First-principles data

hexagonal ZnO(11$\bar{2}$0)/chalcopyrite AgAlTe$_{2}$(101) by r²SCAN+rVV10 → separation work 1.05 J m⁻², minimum distance across the interface d$_{min}$ 1.76 Å, interfacial dipole energy -0.326 eV
Fm-3m NaF(100) on R-3m RbPrSe2(10-14) by r²SCAN+rVV10 → separation work 0.401 J m⁻², minimum distance across the interface d$_{min}$ 2.51 Å, interfacial dipole energy -1.15 eV
fcc Al(111)/rhombohedral InF$_{3}$(0001) by r²SCAN+rVV10 (remark: this method failed a lab check: work of separation) → separation work 1.00 J m⁻²
cubic NaCl(100)/cubic Ge(100) by r²SCAN+rVV10 → separation work 0.374 J m⁻², minimum distance across the interface d$_{min}$ 2.91 Å, interfacial dipole energy -1.59 eV
rhombohedral SrCN$_{2}$(11$\bar{2}$0)/β-SiB$_{3}$(010) by r²SCAN+rVV10 → separation work 1.01 J m⁻², minimum distance across the interface d$_{min}$ 1.83 Å, interfacial dipole energy -2.19 eV
fcc Pt(100)/tetragonal BiOCl(001), coincidence cell 2 by r²SCAN+rVV10 (remark: this method failed a lab check: work of separation) → separation work 0.568 J m⁻²
antifluorite Li$_{2}$O(111)/6H SiC(0001)B by r²SCAN+rVV10 → separation work 2.27 J m⁻², minimum distance across the interface d$_{min}$ 1.65 Å, interfacial dipole energy -3.07 eV
cubic Na$_{2}$S(111)/trigonal CaMg$_{2}$Sb$_{2}$(0001) by r²SCAN+rVV10 → separation work 1.00 J m⁻², minimum distance across the interface d$_{min}$ 2.54 Å, interfacial dipole energy -1.75 eV
Fm-3m VN(100) on Fm-3m LiF(100) by r²SCAN+rVV10 (remark: this method failed a lab check: work of separation) → separation work 1.14 J m⁻²
P63/mmc La(0001) on Fm-3m TaC(100) by r²SCAN+rVV10 → separation work 2.39 J m⁻², minimum distance across the interface d$_{min}$ 2.58 Å, contact potential difference -0.264 eV
Fm-3m Ag(111) on Pmmn Cu3Ge(001) by r²SCAN+rVV10 → separation work 2.11 J m⁻², minimum distance across the interface d$_{min}$ 2.63 Å, contact potential difference -0.122 eV
hcp Os(0001)/cubic HfN(100) by r²SCAN+rVV10 → separation work 3.63 J m⁻², minimum distance across the interface d$_{min}$ 2.77 Å, contact potential difference 3.35 eV